First-principles data

B_Si in tetragonal MoSi$_{2}$(110) (Mo/Si termination, site depth 2.3 Å) by BEEF-vdW on rescaled rev-vdW-DF2 geometries (remark: the same calculation in rev-vdW-DF2 missed its lab check on pure metals) → substitution energy (B taken from gaseous BH3 minus 3/2 H2, Si returned to solid Si) 0.70 eV, segregation energy (from the like site 4.5 Å deep, negative if this site is favored) -0.10 eV
substitutional Br at the Pt site 4.0 Å below the Si-terminated PtSi(011) surface, shortest axis b, longest axis c by rev-vdW-DF2 (remark: this method missed its lab check on pure metals; metastable, as a structure with a displaced host atom lies over 1 eV lower) → substitution energy (Br taken from gaseous HBr minus ½ H2, Pt returned to solid Pt) 5.09 eV
Ta substituting for one Rh atom at a depth of 1.2 Å in Rh(110) by RPBE on rescaled rev-vdW-DF2 geometries (remark: the same calculation in rev-vdW-DF2 missed its lab check on pure metals) → substitution energy (Ta taken from solid Ta, Rh returned to solid Rh) -2.33 eV, segregation energy (from the like site 5.2 Å deep, negative if this site is favored) -0.22 eV
P in place of one Ru atom 2.1 Å below the Al/Ru-terminated RuAl(110) surface by rev-vdW-DF2 (remark: this method missed its lab check on pure metals) → substitution energy (P taken from gaseous PH3 minus 3/2 H2, Ru returned to solid Ru) -0.15 eV, segregation energy (from the like site 4.2 Å deep, negative if this site is favored) -0.82 eV
Ga_Si in RhSi(011) (MnP type, Si termination, depth 1.4 Å), shortest axis b, longest axis c by rev-vdW-DF2 (remark: this method missed its lab check on pure metals) → substitution energy (Ga taken from gaseous GaH3 minus 3/2 H2, Si returned to solid Si) -0.73 eV, segregation energy (from the like site 4.2 Å deep, negative if this site is favored) 0.06 eV
S substituting for one Cu atom at a depth of 1.2 Å in Cu(110), S displaced from the lattice site after relaxation by rev-vdW-DF2 (remark: this method missed its lab check on pure metals) → substitution energy (S taken from gaseous H2S minus H2, Cu returned to solid Cu) -1.16 eV, segregation energy (from the like site 3.7 Å deep, negative if this site is favored) -1.73 eV
single Ir-for-Ni substitution 1.7 Å under the mixed Ni–Si termination of NiSi(111), shortest axis b, longest axis c by RPBE on rescaled rev-vdW-DF2 geometries (remark: the same calculation in rev-vdW-DF2 missed its lab check on pure metals) → substitution energy (Ir taken from solid Ir, Ni returned to ferromagnetic solid Ni) -0.50 eV, segregation energy (from the like site 4.0 Å deep, negative if this site is favored) -0.10 eV
Ge in place of one Ni atom 2.0 Å below the ferromagnetic Ni(111) surface by r2SCAN+rVV10 on rescaled rev-vdW-DF2 geometries (remark: the same calculation in rev-vdW-DF2 missed its lab check on pure metals) → substitution energy (Ge taken from solid Ge, Ni returned to ferromagnetic solid Ni) -0.76 eV, segregation energy (from the like site 4.0 Å deep, negative if this site is favored) 0.04 eV
germanium incorporated at one Si lattice site 3.1 Å beneath the Si-terminated (111) surface of TiSi$_{2}$ (C54), indexed with a < b < c by rev-vdW-DF2 (remark: this method missed its lab check on pure metals; the clean surface is partly reconstructed) → substitution energy (Ge taken from solid Ge, Si returned to solid Si) 0.29 eV, segregation energy (from the like site 4.4 Å deep, negative if this site is favored) -0.01 eV
substitutional Ga at the Ir site 0.8 Å below the Si-terminated IrSi(011) surface, off-site relaxation of Ga, indices for a cell with b < a < c by BEEF-vdW on rescaled rev-vdW-DF2 geometries (remark: the same calculation in rev-vdW-DF2 missed its lab check on pure metals) → substitution energy (Ga taken from gaseous GaH3 minus 3/2 H2, Ir returned to solid Ir) -0.71 eV
single Cl-for-Al substitution 4.9 Å under the mixed Al–Sc termination of Al$_{3}$Sc(111) by r2SCAN+rVV10 on rescaled rev-vdW-DF2 geometries (remark: the same calculation in rev-vdW-DF2 missed its lab check on pure metals) → substitution energy (Cl taken from gaseous HCl minus ½ H2, Al returned to solid Al) 1.85 eV
Pt substituting for one Ir atom at a depth of 2.2 Å in Ir(111) by BEEF-vdW on rescaled rev-vdW-DF2 geometries (remark: the same calculation in rev-vdW-DF2 missed its lab check on pure metals) → substitution energy (Pt taken from solid Pt, Ir returned to solid Ir) 0.30 eV, segregation energy (from the like site 4.4 Å deep, negative if this site is favored) 0.06 eV
substitutional Ni at a top-layer Si site of the Si-terminated NbSi$_{2}$(10$\bar{1}$2) surface, Ni displaced from the lattice site after relaxation by rev-vdW-DF2 (remark: this method missed its lab check on pure metals) → substitution energy (Ni taken from ferromagnetic solid Ni, Si returned to solid Si) 1.22 eV, segregation energy (from the like site 4.1 Å deep, negative if this site is favored) -0.06 eV
F in place of one Al atom in the top plane of the Al/Ir-terminated IrAl(110) surface, F relaxes off the site by BEEF-vdW on rescaled rev-vdW-DF2 geometries (remark: the same calculation in rev-vdW-DF2 missed its lab check on pure metals) → substitution energy (F taken from gaseous HF minus ½ H2, Al returned to solid Al) 2.19 eV, segregation energy (from the like site 4.4 Å deep, negative if this site is favored) -3.49 eV
single Al-for-Si substitution in the surface plane of TiSi(210) with mixed Si/Ti termination, axes b < c < a by r2SCAN+rVV10 on rescaled rev-vdW-DF2 geometries (remark: the same calculation in rev-vdW-DF2 missed its lab check on pure metals) → substitution energy (Al taken from solid Al, Si returned to solid Si) 1.14 eV, segregation energy (from the like site 5.0 Å deep, negative if this site is favored) 0.18 eV
S in place of one Al atom 4.3 Å below the Al/Rh-terminated RhAl(110) surface by r2SCAN+rVV10 on rescaled rev-vdW-DF2 geometries (remark: the same calculation in rev-vdW-DF2 missed its lab check on pure metals) → substitution energy (S taken from gaseous H2S minus H2, Al returned to solid Al) 4.34 eV
Zn_Al defect 2.7 Å beneath the Al-terminated (110) surface of γ-TiAl, indices in the basis of the four-atom cell's lattice vectors by RPBE on rescaled rev-vdW-DF2 geometries (remark: the same calculation in rev-vdW-DF2 missed its lab check on pure metals) → substitution energy (Zn taken from solid Zn, Al returned to solid Al) 0.42 eV, segregation energy (from the like site 5.5 Å deep, negative if this site is favored) -0.01 eV
substitutional Cl at the Ta site 3.3 Å below the Si-terminated TaSi$_{2}$(10$\bar{1}$2) surface, Cl displaced from the lattice site after relaxation by RPBE on rescaled rev-vdW-DF2 geometries (remark: the same calculation in rev-vdW-DF2 missed its lab check on pure metals; a host atom moved far off its site; metastable, as a structure with a displaced host atom lies over 1 eV lower) → substitution energy (Cl taken from gaseous HCl minus ½ H2, Ta returned to solid Ta) 5.66 eV, segregation energy (from the like site 4.2 Å deep, negative if this site is favored) -0.37 eV
single Pt-for-Co substitution 0.9 Å under the mixed Co–Si termination of CoSi(100) by BEEF-vdW on rescaled rev-vdW-DF2 geometries (remark: the same calculation in rev-vdW-DF2 missed its lab check on pure metals; the clean slab may be magnetic) → substitution energy (Pt taken from solid Pt, Co returned to ferromagnetic solid Co) -0.06 eV
P in place of one W atom 2.2 Å below the W(110) surface by r2SCAN+rVV10 on rescaled rev-vdW-DF2 geometries (remark: the same calculation in rev-vdW-DF2 missed its lab check on pure metals) → substitution energy (P taken from gaseous PH3 minus 3/2 H2, W returned to solid W) 1.52 eV, segregation energy (from the like site 4.4 Å deep, negative if this site is favored) 0.17 eV
amorphous Ta$_{75}$Si$_{25}$ with one Ta atom replaced by Mo, averaged over the different sites by RPBE on r2SCAN geometries (remark: not checked against measurements; a learned potential made the glass) → substitution energy (against bulk Mo and bulk Ta) -0.13 eV
substitutional F on the Ta site 0.6 Å below the N-terminated ε-TaN(10$\bar{1}$1) surface, F displaced from the lattice site after relaxation by BEEF-vdW on rescaled rev-vdW-DF2 geometries (remark: the same calculation in rev-vdW-DF2 missed its lab check on pure metals; metastable, as the impurity lies over 1 eV lower away from the site) → substitution energy (F taken from gaseous HF minus ½ H2, Ta returned to solid Ta) -0.11 eV
C substituting for one Al atom at a depth of 5.4 Å in Al-terminated Al$_{3}$Ti(110), C displaced from the lattice site after relaxation by rev-vdW-DF2 (remark: this method missed its lab check on pure metals) → substitution energy (C taken from gaseous CH4 minus 2 H2, Al returned to solid Al) 3.37 eV
Ru on Zr's site in amorphous Cu50Zr50, mean over sites by PBEsol on r2SCAN geometries (remark: not checked against measurements; a learned potential made the glass; only 1 site gave a value) → substitution energy (against bulk Ru and bulk Zr) 0.19 eV
single S-for-Al substitution in the surface plane of NiAl(110) with mixed Al/Ni termination, S displaced from the lattice site after relaxation by BEEF-vdW on rescaled rev-vdW-DF2 geometries (remark: the same calculation in rev-vdW-DF2 missed its lab check on pure metals) → substitution energy (S taken from gaseous H2S minus H2, Al returned to solid Al) 0.63 eV, segregation energy (from the like site 4.2 Å deep, negative if this site is favored) -1.94 eV
amorphous W$_{2}$N with one W atom replaced by K, averaged over the different sites by PBEsol on r2SCAN geometries (remark: not checked against measurements; a learned potential made the glass; the glass settled further at some sites) → substitution energy (against bulk K and bulk W) 5.11 eV
Mg in place of one Mo atom 2.1 Å below the Mo(110) surface by RPBE on rescaled rev-vdW-DF2 geometries (remark: the same calculation in rev-vdW-DF2 missed its lab check on pure metals) → substitution energy (Mg taken from solid Mg, Mo returned to solid Mo) 0.91 eV, segregation energy (from the like site 4.4 Å deep, negative if this site is favored) 0.15 eV
As substituting for one Pt atom at a depth of 2.3 Å in Pt(111) by rev-vdW-DF2 (remark: this method missed its lab check on pure metals) → substitution energy (As taken from gaseous AsH3 minus 3/2 H2, Pt returned to solid Pt) -1.29 eV, segregation energy (from the like site 4.6 Å deep, negative if this site is favored) -0.39 eV
N substituting for one Si atom at a depth of 5.3 Å in Si-terminated ZrSi$_{2}$(021), axes c < a < b by r2SCAN+rVV10 on rescaled rev-vdW-DF2 geometries (remark: the same calculation in rev-vdW-DF2 missed its lab check on pure metals) → substitution energy (N taken from gaseous NH3 minus 3/2 H2, Si returned to solid Si) 3.05 eV
P in place of one W atom 5.1 Å below the Si-terminated tetragonal WSi2(112) surface by RPBE on rescaled rev-vdW-DF2 geometries (remark: the same calculation in rev-vdW-DF2 missed its lab check on pure metals) → substitution energy (P taken from gaseous PH3 minus 3/2 H2, W returned to solid W) 4.05 eV
single W-for-Co substitution 0.2 Å under the mixed Al–Co termination of CoAl(110) by BEEF-vdW on rescaled rev-vdW-DF2 geometries (remark: the same calculation in rev-vdW-DF2 missed its lab check on pure metals) → substitution energy (W taken from solid W, Co returned to ferromagnetic solid Co) 2.22 eV, segregation energy (from the like site 4.1 Å deep, negative if this site is favored) -0.75 eV
Cu substituting for one Si atom at a depth of 6.1 Å in Si-terminated CoSi$_{2}$(111) by r2SCAN+rVV10 on rescaled rev-vdW-DF2 geometries (remark: the same calculation in rev-vdW-DF2 missed its lab check on pure metals; the thin clean slab is slightly more stable with its upper planes slid) → substitution energy (Cu taken from solid Cu, Si returned to solid Si) 1.48 eV